DFT results

Sc2Hf3NbN6 (C2/m) by r2SCAN → bare plasma frequency ωpl 4.48 eV, Fermi-surface rms average of vF 5.99 ×10⁵ m/s, ρ0 × λ 15.6 ×10⁻¹⁶ Ω m², minimum plasma energy ħω_p 3.29 eV, maximum plasma frequency 5.75 eV, resistivity–mean free path product along the best axis 10.0 ×10⁻¹⁶ Ω m²
CaScCo4 (F-43m) by r2SCAN → bare plasma frequency ωpl 3.87 eV, Fermi-surface rms average of vF 2.59 ×10⁵ m/s, ρ0 × λ 10.8 ×10⁻¹⁶ Ω m², degree of transport spin polarisation 27 %
Ni4PdPt (Pmmm) by r2SCAN → bare plasma frequency ωpl 6.13 eV, Fermi-surface rms average of vF 3.97 ×10⁵ m/s, ρ0 × λ 6.80 ×10⁻¹⁶ Ω m², minimum plasma energy ħω_p 5.65 eV, maximum plasma frequency 6.62 eV, resistivity–mean free path product along the best axis 5.78 ×10⁻¹⁶ Ω m²
Sr4AgIn3 (P4/mmm) by r2SCAN → bare plasma frequency ωpl 4.67 eV, Fermi-surface rms average of vF 7.04 ×10⁵ m/s, ρ0 × λ 17.3 ×10⁻¹⁶ Ω m², minimum plasma energy ħω_p 3.91 eV, maximum plasma frequency 5.00 eV, resistivity–mean free path product along the best axis 15.5 ×10⁻¹⁶ Ω m²
Ca2Pt2Cu (C2/c) by r2SCAN → bare plasma frequency ωpl 3.66 eV, Fermi-surface rms average of vF 5.66 ×10⁵ m/s, ρ0 × λ 21.9 ×10⁻¹⁶ Ω m², minimum plasma energy ħω_p 3.30 eV, maximum plasma frequency 4.03 eV, resistivity–mean free path product along the best axis 19.1 ×10⁻¹⁶ Ω m²
YSc2MgPd4 (R-3m) by r2SCAN → bare plasma frequency ωpl 5.37 eV, Fermi-surface rms average of vF 5.91 ×10⁵ m/s, ρ0 × λ 10.5 ×10⁻¹⁶ Ω m², minimum plasma energy ħω_p 5.32 eV, maximum plasma frequency 5.47 eV, resistivity–mean free path product along the best axis 10.3 ×10⁻¹⁶ Ω m²
cubic Laves phase GdMg2 by r2SCAN → bare plasma frequency ωpl 2.52 eV, Fermi-surface rms average of vF 3.02 ×10⁵ m/s, ρ0 × λ 24.9 ×10⁻¹⁶ Ω m²
NdZn2 (Imma) by r2SCAN → bare plasma frequency ωpl 3.81 eV, Fermi-surface rms average of vF 3.79 ×10⁵ m/s, ρ0 × λ 14.1 ×10⁻¹⁶ Ω m², minimum plasma energy ħω_p 3.50 eV, maximum plasma frequency 4.00 eV, resistivity–mean free path product along the best axis 13.0 ×10⁻¹⁶ Ω m²
Ba2PtGa7 (P-4m2) by r2SCAN → bare plasma frequency ωpl 3.99 eV, Fermi-surface rms average of vF 5.35 ×10⁵ m/s, ρ0 × λ 19.5 ×10⁻¹⁶ Ω m², minimum plasma energy ħω_p 2.87 eV, maximum plasma frequency 4.44 eV, resistivity–mean free path product along the best axis 15.8 ×10⁻¹⁶ Ω m²
SrPd3Si (P4/nmm) by r2SCAN → bare plasma frequency ωpl 3.53 eV, Fermi-surface rms average of vF 5.33 ×10⁵ m/s, ρ0 × λ 22.5 ×10⁻¹⁶ Ω m², minimum plasma energy ħω_p 3.22 eV, maximum plasma frequency 4.08 eV, resistivity–mean free path product along the best axis 17.5 ×10⁻¹⁶ Ω m²
YbMnSb2 (P4/nmm) by r2SCAN → bare plasma frequency ωpl 1.72 eV, Fermi-surface rms average of vF 2.84 ×10⁵ m/s, ρ0 × λ 68.0 ×10⁻¹⁶ Ω m², minimum plasma energy ħω_p 0.29 eV, maximum plasma frequency 2.10 eV, resistivity–mean free path product along the best axis 47.0 ×10⁻¹⁶ Ω m²
CaPt4Si12 (Im-3) by r2SCAN → bare plasma frequency ωpl 3.99 eV, Fermi-surface rms average of vF 4.51 ×10⁵ m/s, ρ0 × λ 15.2 ×10⁻¹⁶ Ω m²
Ba3MgSn (P21/c) by r2SCAN → bare plasma frequency ωpl 1.38 eV, Fermi-surface rms average of vF 2.33 ×10⁵ m/s, ρ0 × λ 64.2 ×10⁻¹⁶ Ω m², minimum plasma energy ħω_p 0.95 eV, maximum plasma frequency 1.71 eV, resistivity–mean free path product along the best axis 44.0 ×10⁻¹⁶ Ω m²
Zr2AuZn (Amm2) by r2SCAN → bare plasma frequency ωpl 3.55 eV, Fermi-surface rms average of vF 3.20 ×10⁵ m/s, ρ0 × λ 13.3 ×10⁻¹⁶ Ω m², minimum plasma energy ħω_p 2.37 eV, maximum plasma frequency 4.06 eV, resistivity–mean free path product along the best axis 10.3 ×10⁻¹⁶ Ω m²
VFeSb (F-43m) by r2SCAN → bare plasma frequency ωpl 1.50 eV, Fermi-surface rms average of vF 2.64 ×10⁵ m/s, ρ0 × λ 62.9 ×10⁻¹⁶ Ω m², degree of transport spin polarisation 100 %
V2RuIr (Cmcm) by r2SCAN → bare plasma frequency ωpl 3.40 eV, Fermi-surface rms average of vF 3.55 ×10⁵ m/s, ρ0 × λ 18.1 ×10⁻¹⁶ Ω m², minimum plasma energy ħω_p 2.76 eV, maximum plasma frequency 4.20 eV, resistivity–mean free path product along the best axis 13.1 ×10⁻¹⁶ Ω m²
Ba3Pd2ScO9 (P-3m1) by r2SCAN → bare plasma frequency ωpl 1.07 eV, Fermi-surface rms average of vF 1.01 ×10⁵ m/s, ρ0 × λ 47.3 ×10⁻¹⁶ Ω m², minimum plasma energy ħω_p 0.98 eV, maximum plasma frequency 1.23 eV, resistivity–mean free path product along the best axis 35.5 ×10⁻¹⁶ Ω m²
Ag2Zn2Ga (P4/mbm) by r2SCAN → bare plasma frequency ωpl 6.68 eV, Fermi-surface rms average of vF 10.8 ×10⁵ m/s, ρ0 × λ 12.5 ×10⁻¹⁶ Ω m², minimum plasma energy ħω_p 6.36 eV, maximum plasma frequency 7.27 eV, resistivity–mean free path product along the best axis 10.7 ×10⁻¹⁶ Ω m²
Hg2TcF5 (C2/m) by r2SCAN+rVV10 → bare plasma frequency ωpl 3.05 eV, Fermi-surface rms average of vF 7.49 ×10⁵ m/s, ρ0 × λ 41.6 ×10⁻¹⁶ Ω m², minimum plasma energy ħω_p 0.44 eV, maximum plasma frequency 5.20 eV, resistivity–mean free path product along the best axis 14.5 ×10⁻¹⁶ Ω m²
MgPtZn2 (Pmmn) by r2SCAN → bare plasma frequency ωpl 6.63 eV, Fermi-surface rms average of vF 9.26 ×10⁵ m/s, ρ0 × λ 10.9 ×10⁻¹⁶ Ω m², minimum plasma energy ħω_p 5.78 eV, maximum plasma frequency 7.80 eV, resistivity–mean free path product along the best axis 8.22 ×10⁻¹⁶ Ω m²
ScHfIn2 (Cmmm) by r2SCAN → bare plasma frequency ωpl 4.10 eV, Fermi-surface rms average of vF 5.30 ×10⁵ m/s, ρ0 × λ 16.3 ×10⁻¹⁶ Ω m², minimum plasma energy ħω_p 3.41 eV, maximum plasma frequency 4.72 eV, resistivity–mean free path product along the best axis 12.4 ×10⁻¹⁶ Ω m²
ScCuAu4Zn2 (R-3m) by r2SCAN → bare plasma frequency ωpl 5.67 eV, Fermi-surface rms average of vF 8.02 ×10⁵ m/s, ρ0 × λ 12.8 ×10⁻¹⁶ Ω m², minimum plasma energy ħω_p 4.21 eV, maximum plasma frequency 6.27 eV, resistivity–mean free path product along the best axis 10.5 ×10⁻¹⁶ Ω m²
Sc2CoNiGa10 (P4/mmm) by r2SCAN → bare plasma frequency ωpl 4.78 eV, Fermi-surface rms average of vF 7.45 ×10⁵ m/s, ρ0 × λ 17.2 ×10⁻¹⁶ Ω m², minimum plasma energy ħω_p 2.93 eV, maximum plasma frequency 5.47 eV, resistivity–mean free path product along the best axis 13.4 ×10⁻¹⁶ Ω m²
Sr3Pd2Al2 (Pbcm) by r2SCAN → bare plasma frequency ωpl 2.01 eV, Fermi-surface rms average of vF 2.61 ×10⁵ m/s, ρ0 × λ 35.3 ×10⁻¹⁶ Ω m², minimum plasma energy ħω_p 1.30 eV, maximum plasma frequency 2.57 eV, resistivity–mean free path product along the best axis 25.2 ×10⁻¹⁶ Ω m²